Relaxed structures from a DFT study of La on Hf's site next to interstitial Cu in HfO2 (P21/c)

They can include metastable forms and reference structures, such as a clean host or a free molecule. Learned potentials proposed many of the starting structures, and made any amorphous part.

A periodic cell (CuHf47LaO96, charge +2), relaxed in r2SCAN:
145
Lattice="-4.2421 10.3633 -5.2226 4.2421 10.3633 5.2226 11.0983 -5.1817 -5.2226" pbc="T T T"
Hf 7.686 7.653 -8.935
O 6.137 6.463 -7.913
O 6.622 3.94 -7.727
O 6.685 9.071 -7.722
O 8.524 6.741 -7.081
O 8.505 1.748 -7.034
O 3.308 6.95 -7.004
Hf 0.008 7.958 -6.799
Hf 5.023 8.025 -6.751
Hf 5.044 2.779 -6.749
Hf 7.32 0.221 -6.313
O 8.917 4.35 -6.296
Hf 2.193 5.384 -6.318
Hf 7.311 10.572 -6.302
Hf 6.946 5.43 -6.214
O 3.952 9.571 -6.069
O 9.05 -0.85 -6.049
O 3.934 4.34 -6.04
O 9.007 9.412 -6.027
O -1.134 9.506 -6.035
O 0.665 11.692 -5.377
O 10.941 -3.84 -5.291
O 5.732 1.341 -5.349
O 10.831 1.305 -5.325
O 0.625 6.518 -5.339
O 5.479 6.561 -5.315
O 5.735 11.695 -5.324
O 10.848 11.705 -5.322
O 1.229 8.976 -5.197
O 6.185 3.857 -5.086
O 6.216 9.041 -5.11
O 7.773 6.157 -4.536
O 7.996 0.797 -4.384
O 2.865 5.956 -4.355
O 2.886 11.171 -4.387
O 8.048 11.22 -4.417
Hf -0.166 10.154 -4.289
O -2.109 11.171 -4.285
Hf 9.741 -0.202 -4.137
Hf 4.599 4.96 -4.069
La 9.71 5.092 -4.084
Hf 9.762 10.129 -4.13
Hf 4.646 10.172 -4.123
Hf 9.757 15.316 -4.135
Hf 6.852 2.356 -3.683
Hf 11.985 2.381 -3.692
Hf 1.81 7.538 -3.709
Hf 12.06 7.602 -3.69
Hf 6.859 12.738 -3.708
Hf 11.924 12.701 -3.703
Hf 1.813 12.761 -3.706
Hf 6.804 7.639 -3.648
O 3.528 8.588 -3.46
O 8.603 -1.746 -3.445
O 8.602 3.244 -3.439
O 3.479 3.41 -3.41
O 8.599 8.623 -3.412
O -1.655 8.772 -3.428
O -1.636 13.796 -3.435
O 3.514 13.809 -3.444
O 8.59 13.802 -3.436
O 0.217 11.609 -2.773
O 5.281 1.246 -2.728
O 10.428 1.217 -2.706
O 5.286 6.44 -2.684
O 0.179 6.467 -2.72
Cu -2.161 10.343 -2.667
O 5.286 11.629 -2.718
O 10.403 11.636 -2.73
O 5.291 16.794 -2.73
O 5.808 -1.251 -2.552
O 10.567 6.596 -2.577
O 0.711 9.106 -2.599
O 0.713 3.948 -2.5
O 5.787 3.927 -2.494
O 5.767 9.137 -2.47
O 10.924 9.162 -2.517
O 0.698 14.302 -2.504
O 5.802 14.294 -2.494
O 11 3.858 -2.4
O 12.761 1.682 -1.803
O 2.482 6.937 -1.783
O 7.641 6.892 -1.817
O 12.845 6.885 -1.791
O 2.509 12.124 -1.799
O 7.581 12.099 -1.789
O 2.509 17.291 -1.806
O 2.483 1.729 -1.708
O 7.578 1.755 -1.749
Hf -0.855 2.817 -1.516
Hf 4.223 2.807 -1.523
Hf 9.35 2.787 -1.52
Hf -0.804 7.91 -1.525
Hf 4.22 7.986 -1.499
Hf 9.355 8.007 -1.508
Hf -0.802 13.227 -1.54
Hf 4.237 13.177 -1.516
Hf 6.475 0.215 -1.16
Hf 1.329 0.162 -1.097
Hf 1.349 5.398 -1.079
Hf 6.452 5.398 -1.087
Hf 11.59 5.41 -1.069
Hf 1.365 10.584 -1.11
Hf 6.42 10.586 -1.062
Hf 1.347 15.79 -1.081
O 8.196 4.341 -0.86
O 3.067 4.34 -0.824
O 13.322 4.324 -0.802
O 3.086 9.535 -0.838
O 8.15 9.525 -0.821
O 3.058 14.703 -0.811
O -0.106 11.831 -0.194
O 4.861 6.513 -0.097
O 9.982 6.517 -0.083
O 4.854 11.706 -0.092
O 0.316 8.948 -0.025
O 5.358 3.837 0.112
O 0.251 3.868 0.11
O 10.479 3.851 0.134
O 5.358 9.023 0.126
O 10.476 9.028 0.083
O 5.364 14.199 0.114
O 0.273 14.28 0.113
O 0.283 19.393 0.133
O 2.06 6.034 0.818
O 7.173 6.029 0.807
O 12.305 6.047 0.827
O 2.059 11.2 0.825
O 7.157 11.218 0.845
O 2.106 16.489 0.809
Hf 3.793 4.98 1.08
Hf 8.919 4.973 1.072
Hf 3.785 10.148 1.097
Hf 8.894 10.15 1.068
Hf 3.819 15.348 1.073
Hf 6.01 7.549 1.515
Hf 11.101 7.561 1.506
Hf 5.986 12.73 1.542
O 2.629 8.614 1.79
O 7.738 8.621 1.774
O 2.66 13.843 1.801
O 4.442 6.432 2.509
O 4.45 11.604 2.521
O 4.937 9.104 2.736
Hf 3.348 7.973 3.692

A periodic cell (CuHf47LaO96, charge +1, net moment 1 μB), relaxed in r2SCAN:
145
Lattice="-4.2421 10.3633 -5.2226 4.2421 10.3633 5.2226 11.0983 -5.1817 -5.2226" pbc="T T T"
Hf 7.798 7.534 -8.937
O 6.327 6.301 -8.004
O 6.806 9.173 -7.873
O 6.684 3.858 -7.699
O 3.097 6.921 -7.086
O 8.485 1.718 -6.979
O 8.489 6.932 -6.995
Hf -0.048 7.963 -6.762
Hf 5.093 2.805 -6.739
La 5.088 7.852 -6.687
Hf 7.322 0.187 -6.31
Hf 2.146 5.36 -6.319
Hf 7.386 5.352 -6.296
Hf 7.319 10.576 -6.318
Hf 1.944 10.612 -6.161
O 9.103 -0.842 -6.092
O 3.944 4.368 -6.059
O 3.806 9.719 -6.069
O 9.085 4.307 -6.033
O -1.166 9.526 -6.043
O 9.041 9.513 -6.043
O 10.86 -3.856 -5.363
O 10.895 1.319 -5.372
O 5.767 1.328 -5.301
O 0.619 6.521 -5.334
O 10.865 6.515 -5.314
O 5.728 11.728 -5.346
O 10.843 11.701 -5.317
O 0.503 11.762 -5.257
O 5.893 6.362 -5.164
O 6.233 3.818 -5.119
O 1.083 9.039 -5.085
O 6.273 9.12 -5.01
O 8.104 0.868 -4.358
O 2.952 6.057 -4.429
O 8.157 6.073 -4.396
O -2.196 11.169 -4.393
O 8.065 11.254 -4.419
Hf 10.009 -0.238 -4.284
O 2.842 11.247 -4.345
Hf 9.799 15.304 -4.152
Hf 4.659 4.975 -4.123
Hf 9.809 4.967 -4.117
Hf -0.502 10.13 -4.078
Hf 4.647 10.213 -4.122
Hf 9.771 10.153 -4.133
Hf 6.83 2.441 -3.707
Hf 12.019 2.378 -3.696
Hf 1.775 7.56 -3.712
Hf 6.907 7.55 -3.663
Hf 11.995 7.551 -3.701
Hf 11.969 12.72 -3.676
Hf 6.885 12.751 -3.706
Hf 1.711 12.779 -3.646
O 8.512 -1.574 -3.549
O 3.515 8.635 -3.496
O -1.561 13.764 -3.461
O 3.485 3.439 -3.443
O 8.59 3.455 -3.421
O -1.637 8.6 -3.414
O 8.621 8.642 -3.408
O 3.464 13.807 -3.416
O 8.606 13.823 -3.422
O 5.154 16.793 -2.777
O 5.267 1.283 -2.677
O 10.398 1.259 -2.746
O 0.203 6.44 -2.741
O 5.29 6.444 -2.68
O 10.436 6.435 -2.7
O 0.169 11.601 -2.679
O 5.292 11.636 -2.73
O 10.411 11.592 -2.694
Cu 8.092 0.049 -2.625
O 5.753 -1.217 -2.493
O 0.703 3.94 -2.549
O 5.798 3.928 -2.508
O 10.924 3.927 -2.491
O 0.684 9.098 -2.495
O 5.788 9.123 -2.477
O 10.938 9.102 -2.488
O 0.679 14.305 -2.476
O 5.784 14.286 -2.518
O 7.589 1.708 -1.795
O 12.719 1.74 -1.796
O 2.467 1.762 -1.778
O 2.508 6.946 -1.821
O 7.617 6.912 -1.779
O 12.74 6.922 -1.797
O 7.602 12.106 -1.794
O 2.453 17.306 -1.775
O 2.464 12.13 -1.746
Hf -0.858 2.777 -1.574
Hf 4.186 2.832 -1.529
Hf 9.368 2.848 -1.522
Hf -0.871 7.969 -1.531
Hf 4.243 8.005 -1.529
Hf 9.341 7.999 -1.522
Hf -0.887 13.166 -1.5
Hf 4.204 13.17 -1.52
Hf 1.377 5.406 -1.156
Hf 1.332 0.205 -1.097
Hf 6.414 5.407 -1.073
Hf 11.573 5.415 -1.081
Hf 1.325 10.572 -1.077
Hf 6.437 10.583 -1.089
Hf 1.317 15.766 -1.071
O 3.092 4.383 -0.855
O 8.137 4.298 -0.823
O 13.283 4.321 -0.827
O 3.066 9.522 -0.842
O 8.162 9.513 -0.812
O 3.063 14.722 -0.834
O 4.843 6.539 -0.098
O 9.974 6.512 -0.115
O 4.862 11.695 -0.121
O 0.349 3.793 0.006
O 5.357 3.862 0.113
O 10.477 3.867 0.104
O 0.27 9.004 0.114
O 5.364 9.033 0.115
O 10.452 9.04 0.104
O 0.243 14.21 0.123
O 5.348 14.196 0.097
O 0.258 19.375 0.113
O 2.041 6.011 0.809
O 7.138 6.031 0.814
O 12.324 6.095 0.821
O 2.051 11.188 0.837
O 7.168 11.225 0.822
O 2.045 16.383 0.844
Hf 8.86 4.946 1.082
Hf 3.785 4.979 1.096
Hf 3.79 10.146 1.078
Hf 8.876 10.156 1.094
Hf 3.781 15.331 1.079
Hf 11.028 7.527 1.482
Hf 5.983 7.561 1.523
Hf 5.995 12.74 1.507
O 2.638 8.609 1.782
O 7.709 8.63 1.784
O 2.643 13.778 1.751
O 4.413 6.435 2.51
O 4.44 11.613 2.478
O 4.919 9.11 2.725
Hf 3.359 7.982 3.703

A periodic cell (CuHf47LaO96), relaxed in r2SCAN:
145
Lattice="-4.2421 10.3633 -5.2226 4.2421 10.3633 5.2226 11.0983 -5.1817 -5.2226" pbc="T T T"
Hf 7.775 7.543 -8.939
O 6.322 6.289 -8.004
O 6.799 9.187 -7.849
O 6.686 3.854 -7.699
O 3.102 6.902 -7.117
O 8.479 1.75 -6.988
O 8.476 6.939 -6.99
Hf -0.017 7.979 -6.767
Hf 5.098 2.795 -6.733
La 5.074 7.88 -6.7
Hf 7.33 0.2 -6.33
Hf 7.375 5.349 -6.296
Hf 2.148 5.358 -6.322
Hf 7.31 10.583 -6.319
Hf 2.054 10.686 -6.167
O 9.119 -0.777 -6.141
O 3.945 4.358 -6.064
O -1.167 9.526 -6.051
O 3.837 9.74 -6.07
O 9.092 4.321 -6.046
O 9.045 9.518 -6.046
O 10.854 -3.857 -5.358
O 10.879 1.326 -5.353
O 5.757 1.313 -5.309
O 0.62 6.521 -5.336
O 10.865 6.517 -5.318
O 5.733 11.719 -5.335
O 10.854 11.699 -5.324
O 0.522 11.778 -5.256
O 5.884 6.367 -5.18
O 6.237 3.801 -5.107
O 1.103 9.048 -5.108
O 6.289 9.113 -5.005
O 8.08 0.847 -4.376
O 2.958 6.065 -4.445
O 8.146 6.061 -4.39
O -2.189 11.185 -4.398
O 8.068 11.247 -4.415
O 2.855 11.25 -4.307
Hf 9.926 -0.224 -4.219
Hf 9.802 15.287 -4.153
Hf 4.668 4.966 -4.128
Hf 9.807 4.961 -4.123
Hf -0.48 10.138 -4.106
Hf 4.648 10.199 -4.134
Hf 9.775 10.152 -4.141
O 8.658 -1.86 -3.754
Hf 6.854 2.398 -3.672
Hf 12.005 2.375 -3.696
Hf 1.774 7.564 -3.719
Hf 6.904 7.551 -3.671
Hf 11.994 7.552 -3.7
Hf 6.884 12.744 -3.708
Hf 11.982 12.727 -3.682
Hf 1.704 12.788 -3.644
O 3.514 8.626 -3.487
O -1.571 13.77 -3.457
O 3.471 3.449 -3.441
O 8.604 3.438 -3.444
O -1.622 8.606 -3.43
O 8.627 8.635 -3.418
O 3.466 13.807 -3.421
O 8.625 13.788 -3.43
Cu 7.668 -0.406 -2.903
O 5.153 16.781 -2.782
O 5.24 1.29 -2.685
O 10.406 1.275 -2.734
O 0.198 6.44 -2.738
O 5.289 6.449 -2.689
O 10.434 6.431 -2.713
O 0.169 11.604 -2.681
O 5.292 11.631 -2.726
O 10.419 11.591 -2.704
O 5.809 -1.204 -2.525
O 0.695 3.937 -2.536
O 5.783 3.945 -2.51
O 10.923 3.919 -2.508
O 0.691 9.104 -2.506
O 5.786 9.119 -2.477
O 10.937 9.102 -2.503
O 0.677 14.309 -2.478
O 5.79 14.278 -2.518
O 12.732 1.732 -1.799
O 2.468 1.763 -1.778
O 2.498 6.938 -1.819
O 7.609 6.93 -1.779
O 12.718 6.935 -1.769
O 7.602 12.101 -1.789
O 2.473 17.316 -1.765
O 7.531 1.836 -1.727
O 2.458 12.144 -1.735
Hf -0.879 2.795 -1.546
Hf 4.193 2.836 -1.529
Hf 9.325 2.811 -1.528
Hf -0.866 7.973 -1.534
Hf 4.235 7.999 -1.53
Hf 9.345 7.996 -1.532
Hf -0.896 13.167 -1.504
Hf 4.209 13.166 -1.522
Hf 1.332 0.213 -1.094
Hf 1.35 5.402 -1.133
Hf 6.419 5.411 -1.081
Hf 11.568 5.373 -1.106
Hf 1.324 10.575 -1.08
Hf 6.433 10.579 -1.09
Hf 1.329 15.769 -1.075
O 13.303 4.316 -0.854
O 3.075 4.375 -0.845
O 8.161 4.353 -0.842
O 3.069 9.529 -0.843
O 8.165 9.513 -0.819
O 3.07 14.724 -0.835
O 4.844 6.542 -0.1
O 9.974 6.493 -0.141
O 4.859 11.695 -0.117
O 0.316 3.811 0.033
O 10.468 3.842 0.095
O 5.359 3.875 0.113
O 0.276 9.008 0.103
O 5.367 9.033 0.117
O 10.463 9.018 0.085
O 0.251 14.208 0.115
O 5.347 14.194 0.101
O 0.266 19.374 0.109
O 12.272 5.95 0.816
O 2.047 6.02 0.81
O 7.139 6.033 0.818
O 2.045 11.18 0.848
O 7.163 11.22 0.824
O 2.047 16.375 0.849
Hf 8.863 4.943 1.072
Hf 3.782 4.981 1.091
Hf 3.79 10.144 1.083
Hf 8.887 10.164 1.079
Hf 3.783 15.325 1.086
Hf 11.07 7.455 1.424
Hf 5.999 7.566 1.525
Hf 5.992 12.738 1.517
O 2.646 13.765 1.749
O 2.644 8.601 1.773
O 7.733 8.633 1.789
O 4.433 6.436 2.505
O 4.431 11.614 2.487
O 4.928 9.112 2.722
Hf 3.367 7.975 3.691
